Computed values

| Formula | Case | Theory | Remark | Cl-Si distance at the transition state (a bond that the reaction forms) [Å] | Si-F distance at the transition state (a bond that the reaction forms) [Å] | Si-Cl distance at the transition state (a bond that the reaction breaks) [Å] | F-Si distance at the transition state (a bond that the reaction breaks) [Å] | Lower bound on the transition state's imaginary frequency [cm-1] |
|---|---|---|---|---|---|---|---|---|
| amorphous SiO2 with 4.1 F per nm² | ligand transfer F* + SiCl2(CH3)2 → Cl* + SiFCl(CH3)2, which hands Cl to a top Si atom (originally bonded to 3 O and 1 F), 1.45 nm² cell | r²SCAN+rVV10 | one patch of a glass that a learned potential made | 2.15 | 1.90 | 2.42 | 1.92 | 118 |